crystal & space group & system & method & remark & result \\
\hline
Ti2H & C2/m & - & r²SCAN+SOC & - & density of states within about 0.2 eV of the Fermi energy 1.014 states/eV per atom; ⟨v$_{F}$⟩ 3.564 10⁵ m/s \\
BaBTe3 & P1 & - & r2SCAN & doubtful & ε$_{∞}$ (isotropic average) 6.444; n$_{∞}$ (orientational average) 2.538 \\
In4Ga2P3As3 & P3m1 & - & HSE06 & - & mean atomic volume 25.2 Å^3/atom \\
ScAgSSe & Cm & - & HSE06 & - & computed E$_{gap}$ 1.63 eV \\
tetragonal iron palladium & I4$_{1}$/amd & - & HSE06 & - & computed E$_{gap}$ 0.00 eV \\
rhombohedral Hg$_{2}$Be$_{3}$S$_{3}$Te$_{2}$ & R3m & - & r2SCAN & - & ρ$_{calc}$ 5.895 g/cm3; average nearest-neighbor distance 2.274 Å; lattice constant a 3.911 Å; unit-cell parameter c 49.72 Å; average distance from the Be site to its 4 nearest neighbors 2.317 Å \\
hexagonal potassium lanthanum selenide (KLaSe$_{2}$) & P6$_{3}$/mmc & - & LDA & - & mean atomic volume 30.3 Å^3/atom \\
rhombohedral Ag$_{3}$NbS$_{3}$Se & R3m & - & HSE06 & - & mean atomic volume 29.1 Å^3/atom \\
tetragonal Cs$_{2}$TeF$_{4}$Cl$_{2}$ & I4/mmm & - & optB88-vdW & - & computed E$_{gap}$ 3.00 eV \\
Ca3AlO & Pm-3m & -0.5% uniaxial strain along [110] & HSE03 & doubtful: the k-mesh, or the interpolation on it, may be too coarse & mean atomic volume 22.6 Å^3/atom \\
NbMoPt4 & Pmmm & - & HISS & - & mean atomic volume 15.1 Å^3/atom \\
rhombohedral intermetallic Li$_{4}$BaBi$_{2}$ & R$\bar{3}$m & - & LDA & - & computed E$_{gap}$ 0.34 eV \\